First-principles data

1. cubic Ta$_3$Al$_2$C (100)/α-Co$_2$Si (100): r2SCAN+rVV10 work of separation 5.72 J/m², shortest distance across 1.88 Å, contact potential 0.08 eV
2. P63/mmc Tb(10-10) on P63mc MoN(10-10): r2SCAN+rVV10 work of separation 3.56 J/m², shortest distance across 2.12 Å, contact potential -1.08 eV
3. tetragonal Zr$_2$Si (101)/orthorhombic Te$_2$SO$_7$ (010): r2SCAN+rVV10 (remark: this method failed a lab check: work of separation) work of separation 1.13 J/m²
4. orthorhombic Cu$_2$SnTe$_3$ (010)/cubic CoSi (110): r2SCAN+rVV10 work of separation 1.23 J/m², shortest distance across 2.50 Å, contact potential -0.51 eV
5. YOF (0001) (rhombohedral oxyfluoride type)/Cd (0001) interface: r2SCAN+rVV10 (remark: this method failed a lab check: a work of adhesion's change between two substrates) work of separation 0.37 J/m², work of adhesion (at most twice the metal's surface energy) 0.37 J/m², contact angle 101 degrees
6. Fm-3m HfN(100) on C2/c LuNbO4(010): r2SCAN+rVV10 (remark: this method failed a lab check: work of separation) work of separation 1.61 J/m²
7. N-ended TaN (10$\bar{1}$2) (tungsten carbide structure)/Al$_3$Sc (111) interface: r2SCAN+rVV10 (remark: this method failed its lab check) work of separation 2.76 J/m², work of adhesion (at most twice the metal's surface energy) 2.76 J/m², contact angle 33 degrees
8. tetragonal VNi$_3$ (101)/B1 MgO (100): r2SCAN+rVV10 (remark: this method failed a lab check: work of separation) work of separation 1.33 J/m²